First-principles data

[AM05] Cd5Zn2Se7 (R3m), +1.5% biaxial strain in the (0001) plane, other dimensions held: calculated direct band gap = 0.644 eV
[MACE-MPA-0 (machine-learned potential)] V₂Cr₂C₃ (C2/m, no. 12), (001) biaxial strain, ε = +1%: cell volume per atom = 9.6 Å³ per atom